formula  case  functional  remark  result
antiparallel-stacked PtS2 bilayer (interlayer sliding, AbC AcB → AbC BaC)  compressive normal stress of 4 GPa across the layers, letters run bottom to top, capital letters denote anions  HSE06-D3(BJ) on r2SCAN+rVV10 geometries  not checked against measurements  change in electrostatic potential difference across the slab (vacuum above minus vacuum below) -327.5 mV; switchable 2D polarisation (half the magnitude of the change in vertical dipole per unit area) 1.450 pC/m
antiparallel-stacked SnS2 bilayer (interlayer sliding, AbC AcB → AbC BaC)  stacking notation starts at the bottom, capitals mark anions  r2SCAN+rVV10  not checked against measurements  change in electrostatic potential difference across the slab (vacuum above minus vacuum below) -14.4 mV; switchable 2D polarisation (half the magnitude of the change in vertical dipole per unit area) 0.064 pC/m; interlayer E_bind 15.41 meV/Å^2; energy barrier for interlayer sliding 16.40 meV per unit cell; E_barrier/A for interlayer sliding 1.418 meV/Å^2; interlayer shear strength 339 MPa
bilayer of α-In2Se3-type Ga2Se3 (fourfold side down) on α-In2Se3-type Ga2Se3 (fourfold side up) sliding from AcBbA BcCaB to AcBbA CaAbC stacking  stacking notation starts at the bottom, capitals mark anions  HSE06-D3(BJ) on r2SCAN+rVV10 geometries  not checked against measurements  change in electrostatic potential difference across the slab (vacuum above minus vacuum below) 27.8 mV; switchable 2D polarisation (half the magnitude of the change in vertical dipole per unit area) 0.123 pC/m